| formula | space group | functional | absorption cross section per unit volume of a small sphere in water from 400 to 700 nm [μm²/μm³] | absorption cross section per unit volume of a small sphere in water from 700 to 1350 nm [μm²/μm³] |
|---|---|---|---|---|
| Y3Cu2Ga9 | Immm | r²SCAN | 12 | 4.4 |
| ScIr5P | P4/mmm | r²SCAN | 11 | 4.5 |
| Ba3Ge2Si2 | C2/m | r²SCAN | 17 | 9.2 |
| ScTi3 | P63/mmc | r²SCAN | 13 | 4.3 |
| Pd4Pt2Ag | R-3m | r²SCAN | 15 | 2.8 |
| TaNiRhPt | I-4m2 | r²SCAN | 7.9 | 5.0 |
| Pd3Pt3Cu2 | Pmmm | r²SCAN | 14 | 2.8 |
| LaIrGe | Pnma | r²SCAN | 16 | 6.4 |
| La5InAl4 | P4/mmm | r²SCAN | 14 | 3.2 |
| Ba3Zn2In3 | Cmcm | r²SCAN | 17 | 6.4 |
| La4Pd12Sn | Im-3m | r²SCAN | 11 | 6.1 |
| Ta3WRu2 | Imma | r²SCAN | 8.4 | 3.3 |
| ZrVFe | Imma | r²SCAN | 12 | 3.4 |
| SrCa6Ag2 | C2/m | r²SCAN | 76 | 5.3 |
| La2Ni4PdGe3 | P-4m2 | r²SCAN | 21 | 6.7 |
| V2RhPtH | P4/mmm | r²SCAN | 8.6 | 3.6 |
| AuTe2Cl | Cmcm | r2SCAN+rVV10 | 16 | 3.1 |
| BaCa2MgAg4 | R-3m | r²SCAN | 43 | 4.6 |
| TaW3Mo8 | Immm | r²SCAN | 9.4 | 4.4 |
| Ti2Ni9Ga | P4/mmm | r²SCAN | 9.7 | 2.0 |
| YZrAl2 | Pmmm | r²SCAN | 15 | 6.0 |
| BaRh2Ge2 | Fddd | r²SCAN | 21 | 10 |
| TiWB | Fmmm | r²SCAN | 11 | 4.6 |
| YMgPd4Ga2 | R-3m | r²SCAN | 31 | 3.6 |
| RuPtGa2 | P4/mmm | r²SCAN | 13 | 6.2 |
| EuBe2P2 | P-3m1 | r²SCAN | 6.9 | 4.8 |
| Ti3TaRu4 | I4/mmm | r²SCAN | 6.4 | 3.8 |
| La2Pd4Ga3 | Cmce | r²SCAN | 18 | 5.5 |
| Rh2CuSi | P4/mmm | r²SCAN | 15 | 6.0 |
| Ag3SnSe2S2 | C2 | r2SCAN+rVV10 | 8.1 | 15 |
| Ta5WMo4 | P4/mmm | r²SCAN | 14 | 4.2 |
| La4RuRh | C2/c | r²SCAN | 16 | 5.4 |